## wurtzite AlN
r2SCAN+rVV10 results
crystal density: 3.28 g/cm3
ΔE vs. competing phases: -1654 meV atom⁻¹
cohesive energy: 5.95 eV per atom
experiment: density 3.26 g/cm³ (2H), cohesive energy 5.8 eV per atom (wurtzite)

## GeSe2 (I-42d), (100) surface
r2SCAN meta-GGA results
surface energy: 0.4 J m-2

## Al6 Ca4 O13 (I-43m)
Boltzmann equation in the hybrid HSE06 results
average phonon broadening relative to mode frequency at room temperature from the BTE with the HSE06 hybrid functional: 1.32 %

## LaMg3Ir (P21/m)
r2SCAN, for the best-conducting or the mean polarisation results
energy of the first plasmon for the polarisation of highest conductivity or averaged over polarisations: 10.58 eV